Q: What does r²SCAN give for GdMg2Au(010) surface [Cmcm]?
A: The γ_surf is 1.01 J/m2.

Q: What does r²SCAN+rVV10 give for the (100) surface of Y8C3O2 [C2/m]?
A: The γ_surf is 1.24 J/m2.

Task: estimate the r²SCAN result for the (114) surface of Sr2Pt7ZnP3 [I-4m2].
Answer: γ_surf 1.11 J/m2

Task: estimate the r²SCAN result for Ca2MnSi2O7(201) surface [P-421m] (remark: perhaps lowered by a distortion).
Answer: γ_surf 1.03 J/m2

Q: What does r²SCAN give for the (114) surface of Mg8Hg4CdZn3S16 [I-4m2]?
A: The γ_surf is 0.52 J/m2.

Task: estimate the r²SCAN result for Hf12TiN7(4-1-32) surface [R-3].
Answer: γ_surf 1.68 J/m2

Task: estimate the r²SCAN+U result for the (01-12) surface of α-Ga2O3 [R-3c].
Answer: γ_surf 1.54 J/m2

Task: estimate the r²SCAN result for ZnBeO2(102) surface [I-42d].
Answer: γ_surf 1.31 J/m2

Task: estimate the r²SCAN result for Sr2BN2F(210) surface [Pnma].
Answer: γ_surf 0.59 J/m2

Q: What does r²SCAN give for Fe2CoSn3(001) surface [Cmmm]?
A: The γ_surf is 0.88 J/m2.

Task: estimate the vdW-DF-cx result for Ta2CSe2(11-20) surface [P3m1].
Answer: γ_surf 1.68 J/m2

Q: What does r²SCAN give for Sr5Al3F19(001) surface [I4/m]?
A: The γ_surf is 0.61 J/m2.

Task: estimate the r²SCAN+rVV10 result for SrY2Te4(011) surface [P2/m].
Answer: γ_surf 0.58 J/m2

Q: What does r²SCAN give for Cs2K4Zn2O5(201) surface [C2/m]?
A: The γ_surf is 0.42 J/m2.

Task: estimate the r²SCAN+rVV10 result for the (01-18) surface of BiAsSe3 [R3m].
Answer: γ_surf 0.32 J/m2

Task: estimate the r²SCAN result for the (102) facet of Sc2Si2O7 (scandium disilicate) [P-1].
Answer: γ_surf 1.04 J/m2

Q: What does r²SCAN give for Hf7Sn8SiO32(211) surface [Fmmm]?
A: The γ_surf is 1.58 J/m2.

Task: estimate the r²SCAN result for the (102) surface of YTa3O9 [P21/m].
Answer: γ_surf 1.07 J/m2

Q: What does r²SCAN give for FeGeSi30(2-11) surface [P1] (ISPIN = 1) (remark: perhaps lowered by a distortion)?
A: The γ_surf is 1.52 J/m2.

Task: estimate the r²SCAN+rVV10 result for BiInTe(10-13) surface [P-3m1].
Answer: γ_surf 0.53 J/m2

Q: What does r²SCAN+rVV10 give for CuAuInAlSe4(110) surface [I-4]?
A: The γ_surf is 0.66 J/m2.

Task: estimate the r²SCAN result for the (010) surface of ScZr2N2 [Immm].
Answer: γ_surf 1.59 J/m2

Task: estimate the r²SCAN+rVV10 result for the (0001) surface of Tl2Zn3F8 [R-3m].
Answer: γ_surf 0.15 J/m2

Q: What does r²SCAN+rVV10 give for CdAl4P4Se(010) surface [Cm]?
A: The γ_surf is 0.99 J/m2.

Task: estimate the r²SCAN+U+rVV10 result for Ti2VO4(311) surface [Fdd2].
Answer: γ_surf 1.69 J/m2

Task: estimate the r²SCAN result for the (221) surface of Pd7In5 [C2/m].
Answer: γ_surf 1.01 J/m2

Q: What does LDA give for the (20-21) facet of kotulskite (palladium monotelluride) [P63/mmc]?
A: The γ_surf is 0.69 J/m2.

Task: estimate the r²SCAN result for KSr2BiF8(110) surface [I4/mmm].
Answer: γ_surf 0.49 J/m2

Task: estimate the r²SCAN result for AgZn2InTe4(103) surface [I-4].
Answer: γ_surf 0.37 J/m2

Task: estimate the r²SCAN result for Sn8Ge15ReO48(010) surface [P1] (remark: perhaps lowered by a distortion).
Answer: γ_surf 0.86 J/m2

Task: estimate the r²SCAN result for the (010) surface of Sr2GeS4 [P21/m].
Answer: γ_surf 0.36 J/m2

Q: What does r²SCAN+rVV10 give for SnGe7(111) surface [P-43m]?
A: The γ_surf is 1.26 J/m2.